compound & space group & method & result \\
\hline
Ta2ZnAl3 & P63/mmc & DFT-r2SCAN & Ta-5d N(E$_F$) per eV per Ta atom 0.62; Zn-3d N(E$_F$) per eV per Zn atom 0.010; Al-3p N(E$_F$) per eV per Al atom 0.11 \\
ZnHfN$_2$ & I4$_1$/amd & DFT-r2SCAN & Pugh's ratio B/G 1.86; longitudinal elastic wave velocity (v$_l$) 5.73 km s⁻¹; shear wave velocity 3.21 km s⁻¹; average acoustic velocity 3.57 km s⁻¹; T$_{Debye}$ 473 K; amorphous limit of the lattice thermal conductivity 1.3 W/(m K) \\
ScMo$_2$Mn$_9$ & C2 & DFT-r2SCAN & principal component of the electric field gradient at the scandium site 1.46 ×10²¹ V/m²; electric field gradient asymmetry η at the scandium nucleus 0.32; absolute value of eQV_zz/h at the scandium nucleus 7.79 MHz; highest pure quadrupole resonance frequency of scandium 1.65 MHz; principal component of the electric field gradient at the molybdenum site 2.85 ×10²¹ V/m²; electric field gradient asymmetry η at the molybdenum nucleus 0.83 \\
Mn$_3$O$_2$F$_4$ & P4$_2$/mnm & r²SCAN+U & 11 component of the elastic stiffness tensor in Voigt notation 110 GPa; 12 component of the elastic stiffness tensor in Voigt notation 89.1 GPa; 13 component of the elastic stiffness tensor in Voigt notation 79.6 GPa; 33 component of the elastic stiffness tensor in Voigt notation 286 GPa; 44 component of the elastic stiffness tensor in Voigt notation 41.3 GPa; 66 component of the elastic stiffness tensor in Voigt notation 87.3 GPa \\